Computed values

C2N2NiS2 in C2/m by r2SCAN+rVV10 -> mean on-site interatomic force constant (IFC) for Ni 150 N/m, mean on-site interatomic force constant (IFC) for C 774 N/m, mean on-site interatomic force constant (IFC) for N 663 N/m, mean on-site interatomic force constant (IFC) for S 231 N/m
calcium hafnium sulfide (Ca2Hf3S8) in C2/m by r²SCAN -> mean on-site interatomic force constant (IFC) for Ca 74 N/m, mean on-site interatomic force constant (IFC) for Hf 185 N/m, mean on-site interatomic force constant (IFC) for S 124 N/m
Mg2FeTeO6 in P1 by r2SCAN+U -> mean on-site interatomic force constant (IFC) for Mg 169 N/m, mean on-site interatomic force constant (IFC) for Fe 156 N/m, mean on-site interatomic force constant (IFC) for Te 750 N/m, mean on-site interatomic force constant (IFC) for O 226 N/m
strontium niobium oxide (SrNb2O6) in C2/m by r²SCAN -> mean on-site interatomic force constant (IFC) for Sr 111 N/m, mean on-site interatomic force constant (IFC) for Nb 573 N/m, mean on-site interatomic force constant (IFC) for O 227 N/m
BaMoO6Se in P21/c by r²SCAN -> mean on-site interatomic force constant (IFC) for Ba 68 N/m, mean on-site interatomic force constant (IFC) for Mo 798 N/m, mean on-site interatomic force constant (IFC) for Se 543 N/m, mean on-site interatomic force constant (IFC) for O 241 N/m
barium cobalt rhodium oxide (BaCoRhO6) in P1 by r2SCAN+U -> mean on-site interatomic force constant (IFC) for Ba 78 N/m, mean on-site interatomic force constant (IFC) for Co 474 N/m, mean on-site interatomic force constant (IFC) for Rh 575 N/m, mean on-site interatomic force constant (IFC) for O 206 N/m
yttrium tin telluride (Y4SnTe4) in C2/m by r2SCAN+rVV10 -> mean on-site interatomic force constant (IFC) for Y 98 N/m, mean on-site interatomic force constant (IFC) for Sn 121 N/m, mean on-site interatomic force constant (IFC) for Te 84 N/m
H3O6P2Rb in P-1 by r²SCAN -> mean on-site interatomic force constant (IFC) for Rb 24 N/m, mean on-site interatomic force constant (IFC) for H 155 N/m, mean on-site interatomic force constant (IFC) for P 934 N/m, mean on-site interatomic force constant (IFC) for O 382 N/m
spinel CdCr2Se4 in Fd-3m by r²SCAN -> mean on-site interatomic force constant (IFC) for Cd 93 N/m, mean on-site interatomic force constant (IFC) for Cr 164 N/m, mean on-site interatomic force constant (IFC) for Se 133 N/m
potassium zinc arsenide (KZnAs) in P-6m2 by r2SCAN+rVV10 -> mean on-site interatomic force constant (IFC) for K 31 N/m, mean on-site interatomic force constant (IFC) for Zn 107 N/m, mean on-site interatomic force constant (IFC) for As 122 N/m
rock-salt CHf by r²SCAN -> mean on-site interatomic force constant (IFC) for Hf 292 N/m, mean on-site interatomic force constant (IFC) for C 229 N/m
AsO6SrTa in P312 by r²SCAN -> mean on-site interatomic force constant (IFC) for Sr 97 N/m, mean on-site interatomic force constant (IFC) for Ta 532 N/m, mean on-site interatomic force constant (IFC) for As 536 N/m, mean on-site interatomic force constant (IFC) for O 244 N/m
Ba2GaMoO6 in I4/mmm by r2SCAN+U -> mean on-site interatomic force constant (IFC) for Ba 135 N/m, mean on-site interatomic force constant (IFC) for Ga 196 N/m, mean on-site interatomic force constant (IFC) for Mo 466 N/m, mean on-site interatomic force constant (IFC) for O 164 N/m
CaCl2-type CaBr2 in Pnnm by r2SCAN+rVV10 -> mean on-site interatomic force constant (IFC) for Ca 80 N/m, mean on-site interatomic force constant (IFC) for Br 51 N/m
B2F8Mg in C2/m by r2SCAN+rVV10 -> mean on-site interatomic force constant (IFC) for Mg 187 N/m, mean on-site interatomic force constant (IFC) for B 593 N/m, mean on-site interatomic force constant (IFC) for F 236 N/m
zinc beryllium sulfide (Zn3BeS4) in P-43m by r²SCAN -> mean on-site interatomic force constant (IFC) for Zn 119 N/m, mean on-site interatomic force constant (IFC) for Be 115 N/m, mean on-site interatomic force constant (IFC) for S 166 N/m
intermetallic BaCaSn in P4/nmm by r²SCAN -> mean on-site interatomic force constant (IFC) for Ba 37 N/m, mean on-site interatomic force constant (IFC) for Ca 63 N/m, mean on-site interatomic force constant (IFC) for Sn 60 N/m
barium magnesium oxide (BaMg2O3) in Immm by r²SCAN -> mean on-site interatomic force constant (IFC) for Ba 108 N/m, mean on-site interatomic force constant (IFC) for Mg 191 N/m, mean on-site interatomic force constant (IFC) for O 153 N/m
5H-CaAlSi in P-6m2 by r²SCAN -> mean on-site interatomic force constant (IFC) for Ca 66 N/m, mean on-site interatomic force constant (IFC) for Al 129 N/m, mean on-site interatomic force constant (IFC) for Si 130 N/m
intermetallic HfAuGa in F-43m by r²SCAN -> mean on-site interatomic force constant (IFC) for Hf 197 N/m, mean on-site interatomic force constant (IFC) for Au 196 N/m, mean on-site interatomic force constant (IFC) for Ga 111 N/m
potassium thallium iodide (KTl4I5) in Immm by r2SCAN+rVV10 -> mean on-site interatomic force constant (IFC) for K 28 N/m, mean on-site interatomic force constant (IFC) for Tl 23 N/m, mean on-site interatomic force constant (IFC) for I 26 N/m
LaAu3(CN)6·3H2O in P63/mcm by r2SCAN+rVV10 -> mean on-site interatomic force constant (IFC) for La 209 N/m, mean on-site interatomic force constant (IFC) for Au 194 N/m, mean on-site interatomic force constant (IFC) for C 722 N/m, mean on-site interatomic force constant (IFC) for O 581 N/m, mean on-site interatomic force constant (IFC) for N 640 N/m, mean on-site interatomic force constant (IFC) for H 273 N/m
AsNb3O24P6 in R3 by r²SCAN -> mean on-site interatomic force constant (IFC) for Nb 559 N/m, mean on-site interatomic force constant (IFC) for As 180 N/m, mean on-site interatomic force constant (IFC) for P 971 N/m, mean on-site interatomic force constant (IFC) for O 345 N/m
Ba2SnS4 in P21/c by r2SCAN+rVV10 -> mean on-site interatomic force constant (IFC) for Ba 63 N/m, mean on-site interatomic force constant (IFC) for Sn 252 N/m, mean on-site interatomic force constant (IFC) for S 102 N/m